Computed values

DFT (PBEsol) gives a (101) film of Fe2Co4CGe2 (about 12 Å thick ({111} on the underlying cubic axes), with Ir for the outermost Co) an E_vac − EF of 4.7 eV. DFT (PBEsol) predicts that a substitutional lithium impurity at the silver site (Li_Ag) in Au2Ag [I4/mmm] (on 1 of 9 sublattice sites) has a ΔE_sub of -1.0 eV. r2SCAN meta-GGA gives MnCu3Fe2Ge6 [C2/m] an average volume per atom of 15 Å³ per atom. r2SCAN meta-GGA gives MgPdGa [I4mm] a formation energy from the elements of -0.6 eV/atom. r2SCAN meta-GGA predicts that HfPd9Zn2 [P4/mmm] has a N(E) within ~0.4 eV of EF of 0.758 states/eV per atom. HISS+SOC predicts that the In5As3Sb2(1 0 0) surface [C2/m] (9.3-Å-thick slab) has a N(E) within ~0.2 eV of EF of 0.377 states/eV per atom. HSE06+D3(BJ) gives neutral interstitial zirconium (Zr_i) in Hf2ZrS4Se2 [P-3m1] (36-atom simulation cell) (remark: doubtful) a net μ_spin per cell of 0.500 μB and a highest spin moment of any atom of 0.065 μB. DFT (PBEsol) predicts that a (100) surface slab of CaAuGa (thickness: approx. 8 Å, indexing: ordered cell, substitution: Ba for outermost Ca) has a mean nearest-neighbor separation of 2.769 Å, a thickness t measured between outermost atomic centres of 7.522 Å and a shortest interatomic distance between a substituted site and the remainder of the film of 3.301 Å. HISS predicts that Nb9Pd26Ge [I4/mmm] has a N(E) within ~0.4 eV of EF of 0.345 states/eV per atom. r2SCAN+rVV10 predicts that Cs2CoSe2F [P-3m1] (remark: doubtful: a label or description may not fit the structure that was computed) has a conduction-band effective mass of 0.77 mₑ. r2SCAN meta-GGA predicts that a neutral copper vacancy defect (v_Cu) (site 2 of 3) in Pt2NiCu5 [Pbam] (32-atom simulation cell) has a N(E) within ~0.4 eV of EF of 0.737 states/eV per atom. HSE06 hybrid DFT gives neutral interstitial indium (In_i) in Cu4In3GaO8 [P2/m] (32-atom simulation cell) a theoretical maximum bandgap in the neighbourhood of the Fermi energy of 0.497 eV and a theoretical energy of the lowest unoccupied state relative to the highest occupied state of 0.000 eV. r2SCAN+SOC gives Hf substituting for La in La2Ir2Cu [C2/m] (1 in 12) (remark: doubtful: it includes the strain energy of another functional's geometry) a ΔE_sub of 0.4 eV. HSE06 hybrid DFT predicts that a substitutional selenium impurity at the tellurium site (Se_Te) (site 6 of 7) in CdHg6Te7 [Cm] (on 1 of 21 sublattice sites) has a ΔE_sub of 0.0 eV. rVV10 predicts that a neutral molybdenum vacancy defect (v_Mo) (site 2 of 2) in TiMo3Te8 [P-6m2] (36-site supercell, all Δμ = 0 relative to the elemental phases) has a formation energy of 3.1 eV. r2SCAN+D3(BJ)-ATM predicts that Hf2CN [R3m] has a N(E) within ~0.4 eV of EF of 0.304 states/eV per atom. DFT (PBEsol) gives Cd2Zn2STe3 [Cm] (remark: doubtful: the gap is so narrow that the bands may be crossed or inverted) a theoretical electronic band gap of 0.0 eV. r2SCAN meta-GGA gives the (001) surface of Fe2IrRh6 [C2/m] (6.4 Å film) a N(E) within ~0.2 eV of EF of 1.271 states/eV per atom, a spin polarisation of the electronic states near the Fermi level of 3.98 % and a highest spin moment of any atom of 3.425 μB. optB88-vdW gives a (11-20) film of BaZnGe (about 9 Å thick) a valence band maximum below the vacuum level of 2.6 eV. r2SCAN meta-GGA predicts that Sc5Sb3AsS [Imm2] has a formation energy from the elements of -1.4 eV/atom. MGGAC gives the LaUAs2(1 1 0) surface [P4/mmm] (11.8-Å-thick slab) an E_vac − EF of 3.6 eV. PET-OMat-S (machine-learned potential) predicts that Fe2Pt2PdMn2Ni [C2/m] has a mixing enthalpy with respect to C2/m Fe2Pt2PdNi3 and C2/m Fe2Pt2PdMn3 of -48.90 meV atom⁻¹. r2SCAN+SOC gives a substitutional calcium impurity at the barium site (Ca_Ba) in barium yttrium oxide (BaY2O4) [Fd-3m] (on 1 of 8 sublattice sites) a ΔE_sub of -0.5 eV. DFT (PBEsol) gives a neutral arsenic vacancy defect (v_As) in La6Sb3As2Te [C2/m] (36-atom simulation cell) a N(E) within ~0.4 eV of EF of 0.394 states/eV per atom. HSE06 hybrid DFT gives the Hf2Ta2C3(0 0 1) surface [C2/m] (15.9-Å-thick slab) a theoretical electronic band gap of 0.0 eV. r2SCAN meta-GGA predicts that the (100) surface of NbW2 [Cmmm] (8.0 Å film) has an E_surf of 3.8 J m-2. optPBE-vdW predicts that a neutral H interstitial in Ta8W [I4/mmm] (27-atom cell) has a N(E) within ~0.4 eV of EF of 1.125 states/eV per atom. PET-MAD-S 1.6 (machine-learned potential) gives NaCu3Hg2Ge2S8 [C2] a formation energy from the elements of -0.5 eV/atom. HSE06 hybrid DFT predicts that the BaPdO3(0 1 0) surface [C2/m] (5.6-Å-thick slab) has an electron affinity (EA) of 2.5 eV. DFT (PBEsol) gives a substitutional ruthenium impurity at the iron site (Ru_Fe) in FeCo2 [P-3m1] (on 1 of 12 sublattice sites) a N(E) within ~0.4 eV of EF of 1.072 states/eV per atom, a spin polarisation of the electronic states near the Fermi level of -60.83 %, a net μ_spin per cell of 71.09 μB and a highest spin moment of any atom of 2.694 μB. r2SCAN+SOC predicts that the WRh3(10-11) surface [P6_3/mmc] (9.6-Å-thick slab) has an E_vac − EF of 4.6 eV. r2SCAN+SOC gives Ta3NbC [P-1] a N(E) within ~0.4 eV of EF of 0.642 states/eV per atom.